Calculated properties

a-La16.6Hf13.4Zr6.1O63.9 by r²SCAN+rVV10 (remark: a learned potential made the glass) => density 7.266 g/cm^3, elastic modulus (E) 116.512 GPa, average number of nearest neighbors per cation 6.614, average bond length 2.297 Å, formation energy per atom (E_form) -3.759 eV per atom
amorphous La-doped TiO2 (18 cation % La) by r²SCAN+rVV10 (remark: a learned potential made the glass) => density 4.545 g/cm^3, elastic modulus (E) 121.428 GPa, average number of nearest neighbors per cation 6.211, average bond length 2.096 Å, formation energy per atom (E_form) -3.425 eV per atom
amorphous ZnO-SnO2-GeO2 (molar ratio 75:16:9) by r²SCAN+rVV10 (remark: a learned potential made the glass; this method failed its lab check; its conductivities tend to be low) => Allen-Feldman thermal conductivity at 600 K 0.856 W m⁻¹ K⁻¹
amorphous Zn79Sn21 oxide by r²SCAN+rVV10 (remark: a learned potential made the glass; this method failed its lab check; its conductivities tend to be low) => Allen-Feldman thermal conductivity at room temperature 0.778 W m⁻¹ K⁻¹, heat diffusivity at room temperature 0.291 mm²/s
a-IGZO (Zn:In:Ga = 65:30:5) by r²SCAN+rVV10 (remark: a learned potential made the glass) => density 6.044 g/cm^3, elastic modulus (E) 95.408 GPa, average number of nearest neighbors per cation 4.569, average bond length 2.040 Å, formation energy per atom (E_form) -1.649 eV per atom
amorphous tin-germanium-antimony-tellurium (15 at.% Sn, 22 at.% Ge, 27 at.% Sb and 36 at.% Te) by r²SCAN+rVV10 (remark: a learned potential made the glass) => specific heat capacity in the harmonic approximation at 500 K 0.219 kJ/(kg K), specific heat capacity in the harmonic approximation at 600 K 0.220 kJ/(kg K)
a-SiTe by r²SCAN with HSE06's shift (remark: a learned potential made the glass; this method failed a lab check: Tauc gap, between like materials) => calculated Tauc-plot optical bandgap 1.000 eV
a-Al34.3Hf9.1O30.6N26 by r²SCAN+rVV10 (remark: a learned potential made the glass) => amorphous limit of thermal conductivity (Cahill–Pohl) at room temperature 1.3 W m⁻¹ K⁻¹, κ_min (Cahill-Pohl, high-T limit) 1.6 W m⁻¹ K⁻¹, longitudinal sound velocity 6.87 km/s, shear wave speed 3.82 km/s